DFT results

1. reaction Ni(tmeda)Cl2* → Ni(CH3N(CH2)CH2CH2N(CH3)CH3)Cl2* + H* on Al/Ni-terminated NiAl(110) precovered with 12.2 Al per nm², 1.64 nm² cell, tmeda: tetramethylethylenediamine: RPBE//rev-vdW-DF2 (remark: an adsorbed state may be short-lived; it may split as it lands; only an estimate, as no saddle converged; may be bound too weakly, as this method favours another spin) energy barrier for the surface reaction from the adsorbed initial state 1.38 eV
2. reaction Hf(N(CH3)2)(Cp)* → Hf(Cp)* + N(CH3)2* on Si-terminated HfSi(210) (axes b < c < a): r2SCAN+rVV10//rev-vdW-DF2 (remark: the same calculation in rev-vdW-DF2 missed its lab check) energy barrier for the surface reaction from the adsorbed initial state 1.72 eV
3. bond scission of adsorbed Ti(C₂H₄)I₃ that gives TiI₃* and C₂H₄* on the Al-terminated (110) surface of Al₃Ti: RPBE//rev-vdW-DF2 (remark: the program warned about an electronic state) energy barrier for the surface reaction from the adsorbed initial state 0.33 eV
4. the reaction chd* → cyclo[CH2CHCHCHCHCH]* + H* on Al-terminated RuAl(100), chd: 1,3-cyclohexadiene: r2SCAN+rVV10//rev-vdW-DF2 (remark: the same calculation in rev-vdW-DF2 missed its lab check; the program warned about an electronic state) energy barrier for the surface reaction from the adsorbed initial state 1.20 eV, transition-state level on the energy profile, with the gas-phase reactant as zero -0.48 eV
5. dissociation step *CC(O)CHCO → *OCCHCO + *C on the (101̄1) facet of Ru: RPBE//rev-vdW-DF2 energy barrier for the surface reaction from the adsorbed initial state 0.49 eV
6. SiCl(CH₃)₃(a) → Si(CH₃)₃(a) + Cl(a) on the Mo(110) facet: RPBE//rev-vdW-DF2 (remark: the reactant is unbound in this method, so this means little) energy barrier for the surface reaction from the adsorbed initial state 0.62 eV
7. PtCl₂* → PtCl* + Cl* step on the Si-terminated PtSi(011) slab (axes b < a < c): r2SCAN+rVV10//rev-vdW-DF2 (remark: the same calculation in rev-vdW-DF2 missed its lab check; the surface itself rearranges) energy barrier for the surface reaction from the adsorbed initial state 0.49 eV
8. the reaction Ru(dmbd)(CO)* → Ru(dmbd)* + CO* on Ru/Si-terminated CsCl-type RuSi(110), dmbd: 2,3-dimethylbutadiene: rev-vdW-DF2 (remark: this method missed its lab check) energy barrier for the surface reaction from the adsorbed initial state 0.60 eV
9. the reaction SiH3OC(CH3)(CHC(CH3)(O))* → SiH2OC(CH3)(CHC(CH3)(O))* + H* on Ni/Si-terminated NiSi(111): rev-vdW-DF2 (remark: this method missed its lab check; a lower, chelated state may have been missed; the barrier may be too low, as DFT didn't follow the whole path) energy barrier for the surface reaction from the adsorbed initial state 0.16 eV
10. SiHN(C(CH₃)(NCH(CH₃)₂))(CH(CH₃)₂)* → SiN(C(CH₃)(NCH(CH₃)₂))(CH(CH₃)₂)* + H* on the Co/Si-terminated CoSi(100) surface: RPBE//rev-vdW-DF2 energy barrier for the surface reaction from the adsorbed initial state 0.04 eV
11. BH₂Cl(a) → BHCl(a) + H(a) on the W(110) facet: RPBE//rev-vdW-DF2 energy barrier for the surface reaction from the adsorbed initial state 0.44 eV, transition-state level on the energy profile, with the gas-phase reactant as zero -1.69 eV
12. dissociation of adsorbed SiH₂Cl₂ into SiHCl₂* and H* on Si-terminated Mo₃Si(110): rev-vdW-DF2 (remark: this method missed its lab check; the top lies below the separated reactants or products) energy barrier for the surface reaction from the adsorbed initial state 0.15 eV, transition-state level on the energy profile, with the gas-phase reactant as zero -1.41 eV